First-principles data

Q: What does HSE give for a Si dangling bond (backed by one Ge, one O and one Si) with Al in place of the Si near the interface of HfO2/SiO2 on Si0.75Ge0.25(001) strained to Si (0.6 Å into the Si0.75Ge0.25 from interface 1, the upper (001) face of Si0.75Ge0.25 against SiO2) (remark: one site in one model; a hybrid's energy for a metal is a doubtful reference; not checked against measurements)?
A: The passivation reaction energy (negative if exothermic) exchanging atoms with fcc Al and Si (Fermi level at mid-gap of Si0.75Ge0.25) is -1.02 eV.